Simulation summary

* OH-terminated amorphous SiO2 (4.1 OH nm⁻²), reaction O-H* + WF6 → O-WF5* + HF at a full inhibitor layer of (dimethylamino)trimethylsilane (bound by SiMe3(NMe2) + H* → SiC3H9* + C2H7N; 2.8 per nm²), 1.45 nm² supercell: r2SCAN+rVV10 (remark: one patch of a glass that a learned potential made; the slab has a lower form) partial charge of the reacting O atom at the transition state from Bader analysis -1.39 e, partial charge of the reacting H atom at the transition state from Bader analysis 0.70 e, partial charge of the reacting W atom at the transition state from Bader analysis 3.44 e, partial charge of the reacting F atom at the transition state from Bader analysis -0.71 e